C2H6MnO6P2 in #2 by r2SCAN+rVV10 → EFG tensor eigenvalue V_zz for Mn 2.98 ×10²¹ V/m², quadrupole asymmetry parameter for manganese 0.19, magnitude of C_Q(Mn) 23.8 MHz, highest NQR transition frequency for Mn 7.08 MHz
alpha-NaCuPO4 by r2SCAN → energy offset ΔE to the next same-spin valence band 0.00 eV
C7H6BNO2 in #43 by r2SCAN+rVV10 → effective mass of electrons along the crystallographic b axis 12 m₀, effective electron mass in the a direction 20 m₀, electron effective mass along c 36 m₀
Mg3Ag2Ga9 in #71 by r2SCAN → L* value 88, redness (a*) 0.00, CIELAB yellow-blue coordinate b* -1, C* value in CIELAB color space 1
BiGaWO6 in #163 by r2SCAN → magnitude of C_Q(O) 2.08 MHz, highest NQR transition frequency for O 0.581 MHz
Na2LiLaBr6 in #146 by r2SCAN+rVV10 → E(VB) − E(VB−1) 0.01 eV
SrCaHfTiO6 in F-43m by r2SCAN shifted to the HSE06 gap → direct-transition absorption onset at α = 10 × 10⁴ cm⁻¹ 4.80 eV, direct absorption coefficient at 589 nm 0.00 per μm, η_max of an ideal 0.5 μm thick solar cell (direct transitions only) 0.0 %
Sr3CdIrO6 in R-3c by r2SCAN shifted to the HSE06 gap → ordinary refractive index at 589 nm 1.43, index of refraction along c at a wavelength of 589 nm 0.25
Cu2FeOCl2 in #36 by r2SCAN+U → CBM effective mass 0.53 m₀
BaScGa in #129 by r2SCAN → modulus of elasticity in shear 19.7 GPa, elastic modulus (E) 49.8 GPa, negative ratio of transverse to axial strain 0.26, mass per unit volume 4.52 g/cc, bulk modulus under hydrostatic loading 35.1 GPa, Ranganathan–Ostoja-Starzewski anisotropy index 0.82
KCrO3F (potassium fluorochromate) in #1 by r2SCAN + spin-orbit coupling → spin splitting of the valence band 4 meV, CB spin splitting 0.00 meV
Ba3In11 in #71 by r2SCAN → DOS(E_F) 0.41 per eV per atom
C8H10N4O2 in #2 by r2SCAN+rVV10 → E(VB) − E(VB−1) 0.17 eV
Ca2ZrPt4Ge3 in P-4m2 by r2SCAN → plasma energy ħω_p 3.05 eV, r.m.s. Fermi speed 3.60 ×10⁵ m/s, λ × ρ_0 21.3 ×10⁻¹⁶ Ω m², lowest plasma frequency ω_p 2.79 eV, maximum plasma frequency 3.17 eV, resistivity × MFP along the best axis 19.1 ×10⁻¹⁶ Ω m²
Cu2InTe3 in Imm2 by r2SCAN+rVV10 → plasma energy ħω_p 3.35 eV, r.m.s. Fermi speed 5.41 ×10⁵ m/s, λ × ρ_0 24.6 ×10⁻¹⁶ Ω m², lowest plasma frequency ω_p 3.04 eV, maximum plasma frequency 3.61 eV, resistivity × MFP along the best axis 21.5 ×10⁻¹⁶ Ω m²
CuCo(SO4)2 in #14 by r2SCAN+U → energy offset ΔE to the next same-spin valence band 0.06 eV
Y2Ni2Sb in P4/mbm by r2SCAN → reflectivity for light of wavelength 450 nm 50 %, reflectivity for light of wavelength 550 nm 54 %, reflectivity for light of wavelength 633 nm 57 %, reflectivity for light of wavelength 650 nm 57 %
MnNiCu2 in #119 by r2SCAN → average QTAIM charge of Mn 0.67 e, average QTAIM charge of Ni -0.29 e, average QTAIM charge of Cu -0.19 e
Tl4PbU3O12 in #229 by r2SCAN → E(VB) − E(VB−1) 0.37 eV
Ca3MgU2N6 in #12 by r2SCAN → U 6d PDOS per atom integrated over occupied states 1.9, DOS-weighted average of E − E_VBM over occupied U 6d states -3.56 eV, U 5f PDOS per atom integrated over occupied states 2.7, DOS-weighted average of E − E_VBM over occupied U 5f states -1.47 eV, N 2p PDOS per atom integrated over occupied states 4.2, DOS-weighted average of E − E_VBM over occupied N 2p states -2.72 eV
Y8GaSe4S3 in #166 by r2SCAN → magnitude of C_Q(S) 1.92 MHz, highest NQR transition frequency for S 0.979 MHz
MnCr2AsO8 in #65 by r2SCAN+U → μ_Mn -2.44 μB, μ_Cr 2.10 μB
Ca2Rh5InGa2 in #127 by r2SCAN → Ga 4s PDOS per atom integrated over occupied states 1.2, mean energy of the filled gallium 4s states measured from the Fermi level -7.15 eV, Ga 4p PDOS per atom integrated over occupied states 2.2, mean energy of the filled gallium 4p states measured from the Fermi level -3.24 eV
Cs2MgPd3F12 in #166 by r2SCAN → EFG tensor eigenvalue V_zz for Cs 2.79 ×10²¹ V/m², quadrupole asymmetry parameter for cesium 0.04, magnitude of C_Q(Cs) 0.231 MHz, highest NQR transition frequency for Cs 0.049 MHz, EFG tensor eigenvalue V_zz for Mg 1.05 ×10²¹ V/m², quadrupole asymmetry parameter for magnesium 0.17